DFT results

The (0001) surface of Ta2AlC [P63/mmc] was studied in DFT-LDA, where its specific surface energy equals 2.67 J/m^2. The (10-3) surface of TiSe3 [P21/m] was studied in r2SCAN+rVV10, where its specific surface energy equals 0.25 J/m^2. The (001) surface of monoclinic Li2CO3 was studied in r²SCAN, where its specific surface energy equals 0.26 J/m^2. The (100) surface of Hf3Ni4As4 [Immm] (no spin) was studied in r²SCAN, where its specific surface energy equals 1.04 J/m^2. The (110) surface of PdMgLiSb [F-43m] was studied in r2SCAN+rVV10, where its specific surface energy equals 0.66 J/m^2. The (001) surface of AsTeS2 [P1] was studied in r2SCAN+rVV10, where its specific surface energy equals 0.25 J/m^2. Within r²SCAN, the (100) surface of CuLaBaTe3 [Pnma] is found to have a specific surface energy of 0.44 J/m^2. Within r²SCAN, the (311) surface of PbPo [Fm-3m] is found to have a specific surface energy of 0.28 J/m^2. Within r²SCAN, the (10-11) surface of Chevrel-phase Mo3S4 is found to have a specific surface energy of 0.44 J/m^2. Within r2SCAN+U, the (110) surface of Ruddlesden–Popper Ti2Sr3O7 [I4/mmm] is found to have a specific surface energy of 1.10 J/m^2. Within r²SCAN, the (100) surface of rock-salt HfN [Fm-3m] is found to have a specific surface energy of 1.67 J/m^2. The (11-1) surface of Sc5Ge2 [C2/c] was studied in r²SCAN, where its specific surface energy equals 1.33 J/m^2. The (111) surface of Pt10Mg5Si16 [F-43m] was studied in r²SCAN, where its specific surface energy equals 1.04 J/m^2. The (101) surface of SnZnCu2Se2S2 [Fmm2] was studied in r2SCAN+rVV10 (remark: may be polar), where its specific surface energy equals 0.60 J/m^2. The (001) surface of Rh2Sc3Y2 [C2/m] was studied in GGA-PBEsol, where its specific surface energy equals 1.25 J/m^2. Within r2SCAN+rVV10, the (111) surface of MgNa2Br2Cl2 [Pbam] is found to have a specific surface energy of 0.26 J/m^2. The (110) surface of Mo2Ti4Si5 [Ibam] was studied in r²SCAN, where its specific surface energy equals 2.15 J/m^2. Within r²SCAN, the (01-12) surface of AlIr2Ge2 [P-3m1] is found to have a specific surface energy of 1.33 J/m^2. The (10-1) surface of OsIn31Te16S32 [Cm] was studied in r2SCAN+rVV10, where its specific surface energy equals 0.54 J/m^2. The (10-10) surface of Nb2Ni3Si [P63/mmc] was studied in r²SCAN, where its specific surface energy equals 2.66 J/m^2. The (201) surface of CuAsTe [Pnma] was studied in r2SCAN+rVV10 (remark: perhaps lowered by a distortion), where its specific surface energy equals 0.52 J/m^2. Within r2SCAN+rVV10, the (011) surface of alpha-CuV2O6 [P-1] is found to have a specific surface energy of 1.15 J/m^2. The (01-1) surface of Te17Se12 [P1] was studied in r2SCAN+rVV10, where its specific surface energy equals 0.26 J/m^2. The (20-1) surface of InCd2CuSe4 [Cm] was studied in r2SCAN+rVV10, where its specific surface energy equals 0.50 J/m^2.